Computed values

With r2SCAN, we obtain for the titanium silver boride TiAgB (P-3m1) a states at the Fermi level of 0.44 per eV per atom.